Simulation summary

Formula; Case; Functional; Remark; Result
CH2C(a) → CHC(a) + H(a) on the Rh(100) facet; -; harmonic transition-state theory on optB88-vdW//rev-vdW-DF2; the same calculation in rev-vdW-DF2 missed its lab check on barriers; "lg(k_fwd/s⁻¹) at 200 °C 8.3; lg(k_fwd/s⁻¹) at 300 °C 9.2; lg(k_fwd/s⁻¹) at 400 °C 9.8; log10 of the backward rate constant in site⁻¹ s⁻¹ at 300 °C and unit coverages 6.9"
the reaction Ru(cod)(CO)3* → Ru(cyclo[CCH2CH2CHCHCH2CH2CH])(CO)3* + H* on Ru(0001) precovered with 7.5 CO per nm²; 1.59 nm² cell, cod: 1,5-cyclooctadiene; harmonic transition-state theory on rev-vdW-DF2; "this method missed its lab check on clean surfaces' barriers; a ligand is bound by another atom than usual; may be too fast, as any rise to the separated fragments isn't counted"; "lg(k_fwd/s⁻¹) at 200 °C 8.4; lg(k_fwd/s⁻¹) at 300 °C 9.1; lg(k_fwd/s⁻¹) at 400 °C 9.6"
the reaction HCHO* → HCO* + H* on Mo(110) precovered with 4.5 N(CH3)2 per nm²; 1.12 nm² cell; harmonic transition-state theory on optB88-vdW//rev-vdW-DF2; "the same calculation in rev-vdW-DF2 missed its lab check on clean surfaces' barriers; the layer rearranges into a higher form than its reference, and a lower one may exist"; "lg(k_fwd/s⁻¹) at 200 °C 7.8; lg(k_fwd/s⁻¹) at 300 °C 8.8; lg(k_fwd/s⁻¹) at 400 °C 9.4; log10 of the backward rate constant in site⁻¹ s⁻¹ at 300 °C and unit coverages 4.6"
reaction IrO(Cp)* → IrO* + (Cp)* on Ir(111); -; harmonic transition-state theory on r2SCAN+rVV10//rev-vdW-DF2; "the same calculation in rev-vdW-DF2 missed its lab check on barriers; an adsorbate's ring lies on the surface, and has nearly left its metal"; "lg(k_fwd/s⁻¹) at 200 °C 7.5; lg(k_fwd/s⁻¹) at 300 °C 8.4; lg(k_fwd/s⁻¹) at 400 °C 9.1"
reaction Al(N(CH3)2)(acac)* → Al(N(CH3)2)* + acac* on Al-terminated Ni2Al3(10-11); acac: acetylacetonate; harmonic transition-state theory on RPBE//rev-vdW-DF2; -; "lg(k_fwd/s⁻¹) at 200 °C 1.2; lg(k_fwd/s⁻¹) at 300 °C 3.4; lg(k_fwd/s⁻¹) at 400 °C 5.0; log10 of the backward rate constant in site⁻¹ s⁻¹ at 300 °C and unit coverages 4.8"